4H-SiC (P63mc) with Cd on 2.78% of the Si sites (1.3×10²¹ cm⁻³) (periodic array of neutral dopants, site beside 4 C (hexagonal), at the undoped r2SCAN lattice, site symmetry 3m, no spin-orbit coupling) was studied in TASK on r2SCAN geometries (remark: not checked against measurements; another form is close in energy, and other methods may prefer it; the valence band edge is ill-defined), where its computed mean energy of the 2nd-lowest spin-minority impurity band within the band gap above the VB edge equals 0.59 eV, its computed bottom of the second-lowest minority-spin impurity band in the gap above the valence band edge equals 0.47 eV, its computed E_max of the second-lowest minority-spin gap-state band above the VB edge equals 1.05 eV, its filling of the second-lowest minority-spin impurity band in the gap equals 4 %, its Cd share of the second-lowest minority-spin impurity band in the gap equals 19 % and its weight of the second-lowest minority-spin in-gap impurity band on the atoms neighboring Cd equals 39 %.